Simulation summary

Task: estimate the HSE06 result for a W_i center in GaN (charge +2, spin 1, about Cs symmetry, nucleus: Ga with 4 N at 1.93 to 2.00 Å, 4.54 Å from the atom with the most spin).
Answer: ⁶⁹Ga quadrupolar coupling constant C_Q 17.6 MHz, quadrupolar asymmetry parameter η_Q 0.03, Voronoi spin population of the atom 0.013 electrons, s-projected spin magnetization within the atom's PAW sphere 0.004 electrons, PAW-sphere p spin population of the atom 0.008 electrons and N_d↑ − N_d↓ in the atom's PAW sphere 0.001 electrons